crystal	space group	system	observed	theory	remark	result
Hf2Pt2InSb	I-42d	-	-	N12	-	harmonic mean of the directional hole effective masses 0.500 m0
MgCd3Zn2O6	Cm	Ni substituting for Zn (site 1 of 2), 1 in 4	-	N12	-	net μ_spin per cell 2.042 μB; largest local magnetic moment (spin contribution) 1.480 μB
HfTa2Ge2	P4/mbm	(100) surface, 13.9 Å film	-	HSE06	-	work function Φ 4.40 eV
MnP-type NiSi	Pnma	(001) surface, 13.8 Å film	NiSi (Pnma): work function 4.84 eV (approximate value)	PBEsol	-	work function Φ 4.48 eV
MnCo2Fe3	P-3m1	-	-	MEAM (force field)	-	bulk elastic modulus 194 GPa
Cs2PdTe2	Pbam	point defect Ga_Pd, 1 in 8	-	optB88-vdW	-	energy of substitution 0.97 eV
Ti3CrTe8	R-3m	neutral point defect Cr_Ti, 24-atom cell	-	HSE12s	-	net μ_spin per cell 8.306 μB; largest local magnetic moment (spin contribution) 3.444 μB
ZrMoGe	Pnma	(001) surface, 12.4 Å film	-	r²SCAN	-	mean density of states in a window of roughly ±0.2 eV centred on EF 0.577 states/eV per atom
Cs2RuCl6	Fm-3m	-	-	r2SCAN+D3(BJ)	-	largest local magnetic moment (spin contribution) 1.417 μB
VIr6Rh	P4/mmm	point defect Mn_Ir (next to 8 Ir and 4 Rh), 1 in 24	-	r2SCAN+rVV10	-	energy of substitution -0.69 eV
CoNi2Pt2	C2	-	-	SOGGA	-	mean density of states in a window of roughly ±0.4 eV centred on EF 1.341 states/eV per atom; DOS spin polarization near EF -49.30 %; largest local magnetic moment (spin contribution) 1.874 μB
ordered HfSe1.5Te0.5	P3m1	neutral point defect V_Hf (site 3 of 4), 36-atom cell	-	LDA	-	mean density of states in a window of roughly ±0.4 eV centred on EF 0.164 states/eV per atom
Y2Pt2In3	C2/m	(001) surface, 13.6 Å film	-	HISS+SOC	doubtful: it includes the strain energy of another functional's geometry	γ_surf 1.22 J/m^2
Ba3Cr2O8	R-3m	point defect Sr_Ba (6-fold site), 1 in 6	-	PBEsol	-	DOS spin polarization near EF 97.92 %; net μ_spin per cell 4 μB; largest local magnetic moment (spin contribution) 0.767 μB
TaRu3B	Pm-3m	-	-	r2SCAN+D3(BJ)	-	mean density of states in a window of roughly ±0.4 eV centred on EF 0.277 states/eV per atom
SrPb2O2Cl2	C2/m	free-standing 2D crystal, 3 layers	-	rVV10	-	average electron effective mass 0.53 m0